[r²SCAN] C11b MoSi2 (114)[1-10] symmetric tilt grain boundary containing interstitial B, areal solute density 1/0.81 nm⁻² (remark: not checked against measurements; the host has moments that may be an artifact; the fracture surfaces are metastable): surface binding energy of the solute with respect to an interstitial site in bulk MoSi2, most stable site on either fracture surface, negative for binding = -2.22 eV